Computed values

the MnVSbO6(001) surface [#60] (outermost layer O, subsurface O and O, from the bulk band edges) was studied in r2SCAN+U, where its ionization potential (IP) equals 6.29 eV.
Sr vacancy in Sr5CaAl2O8F2 [Fmm2] (site 8d at 0.17 0 0.34) was studied in r2SCAN with HSE06 band edges (remark: further charges may be stable), where its (-2/-1) thermodynamic transition level above the valence band edge equals 1.53 eV and its (-2/-1) thermodynamic transition level below the conduction band edge equals 4.46 eV.
the Sr4RuO6(11-20) surface [#167] (outermost layer 2 Sr, subsurface 2 O) was studied in DFT (r2SCAN), where its theoretical electronic band gap of the surface equals 0.53 eV.
Within DFT (r2SCAN), Si at infinite dilution in perovskite Ti3AlC (remark: it replaces Al; with a chemical potential of -0.95 eV for the replaced atom) is found to have a solution energy relative to the elemental solute of -0.96 eV.
Within DFT (r2SCAN), the wurtz-stannite Cu2FeSiS4(010) surface (outermost layer Cu2S2, subsurface SiS) is found to have a surface energy of 0.28 J m⁻².
Within r2SCAN with HSE06 band edges, a vacant yttrium site in Y2S3 [#62] (4c position, (x, y, z) = (0.19, 0.25, 0.5), growth chemical potentials minimizing the defect's E_form) (remark: further charges may be stable) is found to have a formation energy E_f of the defect with charge +1 for a Fermi level at the top of the valence band of 1.34 eV, a formation energy E_f of the defect with charge -1 for a Fermi level at the top of the valence band of 3.28 eV and a formation energy E_f of the defect with charge -3 for a Fermi level at the top of the valence band of 5.02 eV.
Within r2SCAN with HSE06 band edges, a vacant silicon site in pabstite (BaSnSi3O9) (in the growth limit that most favours this defect) is found to have a formation energy E_f of the defect with charge -4 for a Fermi level at the top of the valence band of 21.22 eV.
Within DFT (r2SCAN), NiAs-type PtSb [P63/mmc] is found to have a DOS(E_F) (with SOC) of 0.45 per eV per atom.